Calculated properties

formula, symmetry, case, method, lowest optical phonon frequency at Γ (imaginary shown as negative) [cm-1]
C2H10N2O5, P21212, P = 8 GPa, PET-MAD-S 1.6+D3(BJ) (machine-learned potential), 69.42
Mg2Sc2Cu, I4/mmm, -, PBEsol, 117.6